We ran DFT (r2SCAN) on ScTiRh (P4/nmm) and found that its spectral reflectance R(λ) at 450 nm is 46 %, its spectral reflectance R(λ) at 550 nm is 58 %, its spectral reflectance R(λ) at 633 nm is 61 % and its spectral reflectance R(λ) at 650 nm is 60 %.
When Zr4AuC2Sb (P-6m2) is calculated with DFT (r2SCAN), the spectral reflectance R(λ) at 450 nm is 43 %, the spectral reflectance R(λ) at 550 nm is 48 %, the spectral reflectance R(λ) at 633 nm is 52 % and the spectral reflectance R(λ) at 650 nm is 52 %.
When AgCu3Sr2Ge4 (No. 115) is calculated with DFT (r2SCAN), the spectral reflectance R(λ) at 450 nm is 28 %, the spectral reflectance R(λ) at 550 nm is 62 %, the spectral reflectance R(λ) at 633 nm is 69 % and the spectral reflectance R(λ) at 650 nm is 71 %.
We ran DFT (r2SCAN) on In3MoHf4 (No. 123) and found that its spectral reflectance R(λ) at 450 nm is 51 %, its spectral reflectance R(λ) at 550 nm is 54 %, its spectral reflectance R(λ) at 633 nm is 56 % and its spectral reflectance R(λ) at 650 nm is 56 %.
We ran DFT (r2SCAN) on CaPd3Cu2 (P6/mmm) and found that its spectral reflectance R(λ) at 450 nm is 57 %, its spectral reflectance R(λ) at 550 nm is 59 %, its spectral reflectance R(λ) at 633 nm is 62 % and its spectral reflectance R(λ) at 650 nm is 63 %.
When GaPdNi (No. 8) is calculated with DFT (r2SCAN), the spectral reflectance R(λ) at 450 nm is 52 %, the spectral reflectance R(λ) at 550 nm is 58 %, the spectral reflectance R(λ) at 633 nm is 62 % and the spectral reflectance R(λ) at 650 nm is 62 %.
When Au2Zn3 (Fdd2) is calculated with DFT (r2SCAN), the spectral reflectance R(λ) at 450 nm is 76 %, the spectral reflectance R(λ) at 550 nm is 74 %, the spectral reflectance R(λ) at 633 nm is 72 % and the spectral reflectance R(λ) at 650 nm is 72 %.
When Ag2TiZr2 (No. 65) is calculated with DFT (r2SCAN), the spectral reflectance R(λ) at 450 nm is 64 %, the spectral reflectance R(λ) at 550 nm is 64 %, the spectral reflectance R(λ) at 633 nm is 62 % and the spectral reflectance R(λ) at 650 nm is 61 %.